Formula, Space group, System, Theory, Remark, Result
TiN(111)/orthorhombic Hf₀.₅Zr₀.₅O₂/TiN(111) stack with 5.6 additional O atoms per nm², -, O atom (bonded to 3 Ti at 2.03 to 2.64 Å and 2 Hf at 2.14 to 2.27 Å; 2.3 Å from the defect's centre; 1.5 Å into the orthorhombic Hf0.5Zr0.5O2 from the electrode's outer plane that the polarization points towards) at F on O's site (2.0 Å into the orthorhombic Hf0.5Zr0.5O2 from the electrode's outer plane that the polarization points towards) in a stack, PBEsol ΔSCF on r2SCAN geometries, atoms' shifts narrowly missed their lab check; one small model of the interface; the oxide has a head-to-head domain wall; the oxide's binding energies are probably too high, "EB(O 1s) relative to EF, calibrated to one measured peak 531.32 eV"
breakup of the free negative ion IrF₂Cl⁻ into IrFCl and F⁻ fragments, -, -, ωB97M-V//ωB97X-D3(BJ), not checked against measurements; a ground state's spin is unsure, ΔE of dissociation at 0 K 3.12 eV
rhombohedral LaAlO3, R-3c, "interstitial Na, in the lowest form on its migration path", HSE06, "rough, as the host's stress is far from linear; not checked against measurements", "relaxation volume of the defect with charge +1, electron chemical potential at the VBM 15.9 Å^3; relaxation volume ΔV_rel of the +1 charge state, Fermi energy at the conduction band edge 14.4 Å^3"
"GaAs:Mg (F-43m, N_Mg = 3.4×10²⁰ cm⁻³, 1.56% of Ga sites)", -, "neutral dopants in a periodic supercell, undoped r2SCAN lattice parameters, without SOC", LAK on r2SCAN geometries, the same calculation in HSE06 missed its lab check, band-filling shift of the absorption edge for as many holes in the rigid bands of the dopant-free host 0.281 eV; optical effective mass of the undoped host at the same hole concentration in the rigid-band approximation 0.410 m_0; unscreened plasma energy of the undoped host in the rigid-band approximation at the same hole concentration 1.07 eV
bare Mo(110) surface, -, "surface Mo atom (bonded to 10 Mo, and to F and N of the adsorbate; 0.1 Å above the adsorbate-free surface's top heavy atom) beside reacted NF3 (split into N (on Mo) and 3 × F (on Mo)), at a coverage of 0.89/nm²", r2SCAN on r2SCAN+rVV10 geometries, other products may be lower, Bader effective charge of molybdenum in the ground state 0.37 e; Bader charge of Mo with the core hole (hole charge included) -0.04 e
free-standing 2H-WS₂ monolayer with W at the S site, -, -, HSE06, -, charge state with the lowest formation energy at midgap EF 0.00 e; most positive stable charge state 1 e; minimum stable charge state -1 e
cubic In₂O₃, -, "N_O–V_O complex, charge +1, atom: In with 4 O at 2.08 to 2.24 Å and 1 N at 2.10 Å, 2.1 Å from the defect", PBEsol ΔSCF on r2SCAN geometries, "such values missed their lab check, which had only other elements", In 3d core-level shift relative to the same site in the perfect crystal 0.35 eV; In 3d XPS chemical shift vs. the mean of all indium sites in the defect-free crystal 0.36 eV
3C-SiC, "F4̄3m, No. 216", "W_C center, optimal growth conditions for doping, W at -0.15 eV and C at -0.2 eV on a chemical-potential scale where the pure elements are 0", r2SCAN with HSE06 band edges, an unsure finite-size correction; not checked against measurements, "defect formation energy ΔHD,q (q = +4, EF = EV) 5.76 eV; defect formation energy ΔHD,q (q = +3, EF = EV) 5.85 eV"
"the aqueous conversion of [In(CH3N5)(OH)2(H2O)3]⁺ (distorted octahedral, singlet, ligand bound by 1 ring N, protonated at ring N) to [In(CH2N5)(OH)(H2O)5]⁺ (pentagonal bipyramidal, singlet, ligand bound by 1 ring N)", -, "balanced by liquid water; ligand, in any protonation state: 5-aminotetrazolate", LC-ωPBE-D3(BJ)/SMD//B3LYP-D4 with no outer waters, not checked against measurements, ΔG° at 25 °C 23.2 kJ mol⁻¹
"Hf(OMe)4 adsorbed on dried amorphous SiO2, with strained, exposed Si and 1.4 free OH per nm²", -, "intact molecule, surface coverage 0.69 nm^-2", r2SCAN+rVV10, "this method missed its lab check; one small patch, and a learned potential made the glass; counts from the monomer, though the vapour can be largely dimers; the surface is metastable, as it has a lower form; at best metastable, as a reacted form is lower in r2SCAN+rVV10", "adsorption energy, defined as E(adsorbate/surface) − E(surface) − E(free adsorbate) -3.05 eV"
"SiCl2 adsorbed on TiN(111), with a full layer of NH in the places of the next N", -, "coverage 1.08 per nm², intact", r2SCAN+rVV10, an idealized termination, net charge of the adsorbed species by Bader partitioning 1.51 e; change in work function on adsorption (ΔΦ) 1.64 eV
"Ce-doped t-ZrO₂ (P42/nmc, 6.25% Ce on cation sites)", -, "in-plane lattice fixed to the polar phase's (001) plane at -1% biaxial strain, most stable orientation of this phase, one Zr₃₀Ce₂O₆₄ special quasirandom structure", r2SCAN+rVV10, -, Bader charge of Ce (average) 2.41 e; Bader charge of Zr (average) 2.70 e; Bader charge of O (average) -1.34 e